At the transition-state theory on r²SCAN+rVV10 with PBEsol's prefactor level, a single Ru adatom on one layer of pseudomorphic Ni on Cu(111) (remark: not checked against measurements; the added element's arrangement is assumed) shows a single-path hopping rate in the most favourable direction at 25 °C of 4.6e+10 s⁻¹ and a single-path hopping rate in the most favourable direction at 100 °C of 1.1e+11 s⁻¹.
According to transition-state theory on PBEsol with r²SCAN+rVV10's prefactor, a single Cu adatom on a monolayer of Cu adopting the in-plane lattice of Ru(0001) (remark: not checked against measurements; the added element's arrangement is assumed) has a single-path hopping rate in the most favourable direction at 25 °C of 7.2e+10 s⁻¹.